gaseous SiMe2(iPr), name: isopropyldimethylsilicon by r2SCAN-D4//ωB97X-D3(BJ) (remark: not checked against measurements) → vertical IE 7.17 eV, IP_ad 6.18 eV, vertical first electron affinity 0.17 eV, anion VDE 1.33 eV
F_O substitution in the W(110)/amorphous Al₂O₃/W(110) sandwich containing 6.2 extra O per nm², in the a-Al₂O₃ dielectric, 8.6 Å from the terminating plane of the electrode at interface 1, first shell of 3 Al, density per area 8.8×10¹³ cm⁻² by HSE (remark: one site in one model) → defect charge state q at the Fermi level of the electrode 1 e, nearest-neighbor distance of the F atom, to Al 1.78 Å
amorphous InGaZnO4 of low density (5.53 g/cm³), In atom (neighbours O at 2.07, 2.12, 2.18 and 2.34 Å; nearest metal Ga at 3.28 Å; 2.12 Å from the defect) with the most spin in its sphere at an O vacancy holding one H (charge 0; as H on metal; the missing O was bonded to 4 In; nearest metals In at 2.1 Å, In at 2.2 Å, In at 2.6 Å, In at 2.7 Å and Ga at 3.6 Å) by r²SCAN (remark: not checked against measurements; a learned potential made the glass; this method's Ga and In couplings were 30 to 70% too small in two measured radicals; the isotropic part lacks core polarization; this form is never the stable one in HSE06) → ¹¹⁵In Fermi contact hyperfine coupling 2727 MHz, smallest-magnitude principal value of the ¹¹⁵In hyperfine tensor 2638 MHz, principal ¹¹⁵In hyperfine coupling constant of intermediate magnitude 2642 MHz, ¹¹⁵In hyperfine interaction along the principal axis of strongest coupling 2902 MHz
amorphous SiO₂ with a methylated surface, used as a model of SiOCH, having 2.8 Si-CH₃ and 1.4 OH per square nanometer, reaction GeH4 → GeH3* + H* (with the H going to the surface's O, opening one of the surface's Si-O bonds), lateral cell area: 1.45 nm² by r2SCAN+rVV10 (remark: one patch of a glass that a learned potential made; the slab may have a lower form) → Bader atomic charge of the O atom taking part in the reaction, at the transition state -1.56 e, Bader atomic charge of the Si atom taking part in the reaction, at the transition state 2.97 e, Bader atomic charge of the Ge atom taking part in the reaction, at the transition state 0.61 e, Bader atomic charge of the H atom taking part in the reaction, at the transition state 0.59 e
gaseous MoMeF5, name: pentafluoro(methyl)molybdenum by ωB97M-V//ωB97X-D3(BJ) → C 2p character of the orbital vacated on vertical ionization 44 %, F 2p character of the orbital vacated on vertical ionization 23 %, Mo 4d character of the orbital vacated on vertical ionization 23 %, H 1s character of the orbital vacated on vertical ionization 4 %, RMS radius of the vertically ionized orbital 1.6 Å
cubic InP (indium(III) phosphide) in F4̄3m, 1/2[11̄0](111) slip, on the shuffle plane, slip plane compressed equibiaxially by 2% by HSE06 on r2SCAN geometries (remark: not checked against measurements) → unstable stacking-fault energy, also relaxed sideways 899 mJ/m²
tetragonal ZrO₂ (P42/nmc) whose cation sites are 12.5% La and 6.25% Ge and whose O sites are 3.12% vacant for charge compensation, zero stress, one Zr₂₆La₄Ge₂O₆₂ special quasirandom structure (SQS) by r2SCAN+rVV10 (remark: the tetragonal cell is distorted, and is tetragonal only on average) → effective coordination number of lanthanum 7.6, mean bond length around La 2.436 Å, effective coordination number of zirconium 6.6, mean bond length around Zr 2.151 Å, effective coordination number of germanium 4.0, mean bond length around Ge 1.786 Å
gallium zinc oxide (amorphous, 5 Ga per 1 Zn), Ga atom (bonded to 5 O; 3.60 Å from the defect) at an O vacancy (charge 0; the missing O was bonded to 3 Ga; nearest metals Ga at 1.4 Å, Ga at 1.5 Å, Ga at 2.1 Å, Ga at 3.2 Å and Ga at 3.3 Å) by HSE06 on r2SCAN geometries (remark: such values missed their lab check; a learned potential made the glass) → ⁷¹Ga quadrupole coupling C_Q (eQV_zz/h) -10.2 MHz
a 6-atom Sn cluster on bare tetragonal W2N(001), of the β-Mo2N type, lowest heaped or upright form by GGA-PBEsol (remark: the surface is metastable, as it has a lower form) → shortest Sn-Sn bond length in the cluster 2.78 Å, distance to the nearest surface W atom 2.81 Å, cluster charge by Bader (QTAIM) partitioning -0.34 e, Hirshfeld net spin population N↑ − N↓ of the cluster 0.0 Bohr magnetons, cluster–substrate binding energy excluding the relaxation of the detached cluster (positive = bound) 15.32 eV
polar orthorhombic (Pca21) Hf0.5Zr0.5O2 with Ca on 3.12% of the cation sites and compensating vacancies on 1.56% of the O sites, stress-free, one quasi-random Zr16Hf15CaO63 cell, lowest unconstrained path found for polarization reversal in 32 formula units by r2SCAN+rVV10 (remark: not checked against measurements) → barrier height for polarization switching 42.9 meV per formula unit
gaseous LaBr, name: lanthanum monobromide by ωB97M-V//ωB97X-D3(BJ) (remark: a ground state's spin is unsure; spin-contaminated; not a one-electron transition, so may not be a spectrum's first strong band) → vertical IE 5.63 eV
otherwise H-terminated Ge(001)-(2×1) with a top layer of Si, reaction Cl* + H* → HCl(g) (recombinative desorption) at neighbouring atoms of two dimers in one row (Si-Cl and Si-H), 2.56 nm² slab cell by HSE06-D3(BJ)//r2SCAN+rVV10 (remark: r2SCAN+rVV10 missed its lab check on barriers; a state with two lone dangling bonds may have a lower, spin-polarized form; the saddle may be that of another motion) → reaction barrier 2.88 eV, barrier for the back reaction of the adsorbed products 0.00 eV, overall kinetic barrier for reaction and desorption (largest cumulative climb between any state and a later one) 3.14 eV